* CoIr3 (P4/mmm, #123): r2SCAN meta-GGA absorption of a small sphere in water (400 to 700 nm) 7.8 μm²/μm³, absorption of a small sphere in water (700 to 1350 nm) 2.0 μm²/μm³
* Cs2MnCl4F2 (I4/mmm, #139): r²SCAN+U+rVV10 shifted to the HSE06 gap refractive index at 589 nm (across c) 2.11, refractive index at 589 nm (along c) 1.70
* Cu8Ge2As (Immm): r2SCAN meta-GGA interband ε2 (3 eV) 18, interband ε2 (5 eV) 6.8
* AgBi5S8 (F-43m, #216): r²SCAN shifted to the HSE06 gap + SOC direct absorption at 589 nm 20 per μm, efficiency of an ideal solar cell 0.5 μm thick by direct absorption 27.2 %
* La2CuCdAs2O2 (P-4m2): r2SCAN meta-GGA volume 19.6 Å³ per atom
* La8SiTe4S3 (R-3m): r²SCAN+rVV10 mean Bader basin volume (La) 23.9 Å³, mean Bader basin volume (Si) 35.0 Å³, mean Bader basin volume (Te) 41.6 Å³, mean Bader basin volume (S) 29.3 Å³
* Ba4Mn3ThO12 (R-3m, #166): r²SCAN+U sizes of spin moments (with spin-orbit coupling, Mn) 2.56 μB
* C15H14N4O4 (P-1, #2): r²SCAN+rVV10 energy above hull 407 meV/atom, cohesive energy 4.88 eV/atom, density 1.53 g/cm³
* W2FePt (I4/mmm, #139): r2SCAN meta-GGA states at Fermi level with spin-orbit coupling 0.44 per eV per atom, cohesive energy with spin-orbit coupling 6.23 eV/atom
* Ti2PS10 (P2_12_12, #18): r²SCAN+rVV10 electron mass within layers 1.2 m_e, electron density of states mass 2.3 m_e, effective density of conduction states at 300 K 8.5e+19 per cm³, distance to the next conduction band 0.08 eV, hole mass 5.3 m_e, hole mass within layers 5.7 m_e
* RbTaBr6 (F-43m, #216): r²SCAN+rVV10 electrons per atom (filled shells, Rb 4p) 6.0, band centre from the valence band top (filled shells, Rb 4p) -9.52 eV, electrons per atom (filled shells, Ta 5d) 3.4, electrons per atom (filled shells, Br 4p) 5.3, band centre from the valence band top (filled shells, Br 4p) -1.71 eV
* Y6As2TeSe3 (C2/m): r²SCAN+rVV10 elastic constant (C46) -12.1 GPa
* Ca2CrNbO6 (P2_1/c, #14): r²SCAN+U shifted to the HSE06 gap refractive index at long wavelengths 2.15, electronic permittivity 4.61, refractive index at 589 nm 2.21, birefringence at long wavelengths 0.010, birefringence at 589 nm 0.011, Abbe number 25
* BaMg4Au2 (P4_2/mnm, #136): r2SCAN meta-GGA states at Fermi level with spin-orbit coupling 0.44 per eV per atom
* CaIn2Sb2 (P6_3/mmc, #194): r²SCAN+rVV10 absorption of a small sphere in water (400 to 700 nm) 6.3 μm²/μm³, absorption of a small sphere in water (700 to 1350 nm) 0.65 μm²/μm³
* Pd5PtZn4 (P4/mmm, #123): r2SCAN meta-GGA nearest neighbours (Pd–Zn) 2.58 Å, nearest neighbours (Pd–Pt) 2.81 Å